## cubic InNiPdMn (space group F-43m)
PET-OMat-S (machine-learned potential) results
remark: without LO-TO splitting
top zone-centre optical mode: 190 cm-1

## AlAs, -1% biaxial strain parallel to (001)
DFT (PBE) results
wavenumber of the lowest-lying optical phonon at the Brillouin zone centre (negative if imaginary): 349.5 cm-1

## monoclinic Zn3Cd3SeTe5 (space group Cm)
PET-OMat-S (machine-learned potential) results
formation energy: -0.47 eV/atom

## monoclinic InSc5N6 (space group P2/m), uniaxial [010] strain of -1%
DFT (PBE) results
length of lattice vector a: 5.581 Å
b-axis lattice constant: 3.187 Å
unit cell dimension c: 7.876 Å
mass per unit volume: 5.023 g/cm3
average nearest-neighbor distance: 2.242 Å
minimum first-shell distance around N: 2.218 Å

## Ga5P2As3 (space group Cm)
r2SCAN+D3(BJ) results
remark: doubtful: it includes the strain energy of another functional's geometry
formation energy: -0.47 eV/atom

## trigonal V2SSe3 (space group P3m1), +2% biaxial strain parallel to (0001)
DFT-LDA results
density of states within about 0.2 eV of the Fermi energy: 0.665 states/eV per atom
spin polarization near E_F: -26.23 %
largest on-site spin moment: 0.779 μ_B
average in-plane stress (tensile positive): 3.622 GPa

## tetragonal PbAl2SrO6 (space group P4/mmm)
SevenNet-l3i5 (machine-learned potential) results
average volume per atom: 11.2 Å³ per atom

## B2 RhTi (space group Pm-3m)
WC results
formation energy: -0.73 eV/atom
experiment: RhTi (phase not stated): formation enthalpy -143 kJ/mol (calorimetry at 1400 K, high-temperature mixing calorimetry)

## Cu2GaInO4 (space group P-3m1)
GW (G0W0 from PBE) results
calculated electronic band gap: 1.59 eV

## rhombohedral AlInScYO6 (space group R3), uniaxial [1-100] strain of -1.5%
DFT (PBE) results
remark: doubtful
hole effective mass (harmonic mean over directions): 1.763 mₑ

## Mn3Ni (space group Pm-3m)
DFT (PBE) results
remark: doubtful
density of states within about 0.2 eV of the Fermi energy: 1.333 states/eV per atom
⟨v_F⟩: 2.738 10⁵ m/s

## rhombohedral WTa4C5 (space group R-3m)
DFT (r2SCAN) results
average volume per atom: 11.0 Å³ per atom

## alpha-Ti (space group P63/mmc), +3.6% shear strain between [0001] and [1-100]
DFT (PBEsol) results
wavenumber of the lowest-lying optical phonon at the Brillouin zone centre (negative if imaginary): 125.8 cm-1

## Heusler SnCo2Ti
DFT (PBE) results
⟨v_F⟩: 3.305 10⁵ m/s
isotropic shear modulus μ (Hill approximation): 77.80 GPa
aggregate Young's modulus Y (VRH): 201.8 GPa
elastic stiffness c11: 239.8 GPa
elastic stiffness c12: 128.4 GPa
elastic stiffness c44: 97.33 GPa

## rhombohedral SiSn (space group R3m)
revTPSS results
density of states within about 0.4 eV of the Fermi energy: 0.153 states/eV per atom

## monoclinic Al4P3As (space group Cm), uniaxial [010] strain of -3.6%
DFT (r2SCAN) results
first-shell As bond distance (max.): 2.442 Å
average strain perpendicular to the loading direction: 0.865 %

## trigonal Ge2Si3C5 (space group P3m1), +3% biaxial strain parallel to (0001)
GW (G0W0 from PBE) results
calculated minimum vertical band gap: 3.996 eV

## MoS2, 2D form
hybrid DFT (HSE06) results
ionization energy: 6.41 eV

## monoclinic Cr3NbC4 (space group C2/m), AFM, alternating (010) planes
rev-vdW-DF2 results
remark: doubtful: it includes the strain energy of another functional's geometry
ΔE vs. ferromagnetic start: 8.63 meV per Cr atom

## trigonal PtSnSe4 (space group P-3m1), -1.5% biaxial strain parallel to (0001)
rVV10 results
density of states within about 0.2 eV of the Fermi energy: 0.154 states/eV per atom
E_strain: 3.982 meV/atom
average in-plane stress (tensile positive): -1.807 GPa

## orthorhombic Na3Sb (space group Pmm2), uniaxial [010] strain of +0.8%
DFT (PBEsol) results
E_strain: 0.160 meV/atom
axial stress under uniaxial loading (tensile positive): 0.296 GPa

## fluorite SiO2
MACE-MPA-0 (machine-learned potential) results
relative energy vs. the P63/mmc polymorph: 1148 meV/atom

## orthorhombic Al4GaP5 (space group Imm2), uniaxial [010] strain of +1%
DFT (r2SCAN) results
average volume per atom: 20.6 Å³ per atom

## PbGe2Te3 (space group Immm)
DFT (PBEsol) results
formation energy: -0.15 eV/atom

## cubic SnNiCo2 (space group Fm-3m)
MACE-MPA-0 (machine-learned potential) results
average volume per atom: 12.9 Å³ per atom

## rhombohedral GaLaO3, +0.75% biaxial strain parallel to (0001)
PET-OMAD-S (machine-learned potential) results
remark: without LO-TO splitting
top zone-centre optical mode: 646 cm-1

## hexagonal NbP (space group P-6m2)
AM05 results
density of states within about 0.2 eV of the Fermi energy: 0.257 states/eV per atom
⟨v_F⟩: 3.114 10⁵ m/s

## cubic BiK3 (space group Fm-3m), at 2 GPa
DFT (PBE) results
calculated minimum vertical band gap: 0.519 eV

## monoclinic BiBaO3 (space group C2/m), +4.5% [010]/[001] shear strain
DFT-LDA results
remark: doubtful
density of states within about 0.2 eV of the Fermi energy: 0.042 states/eV per atom

## AgTl (space group P4/mmm)
RPBE results
average volume per atom: 25.3 Å³ per atom

## rhombohedral Bi7Sb (space group R3m), uniaxial [0001] strain of -2%
BLYP results
remark: doubtful: it relaxed to a cell whose proportions differ from the given one's by over 8%
average volume per atom: 41.7 Å³ per atom

## tetragonal MgNaSb (space group P4/nmm)
WC results
formation energy: -0.53 eV/atom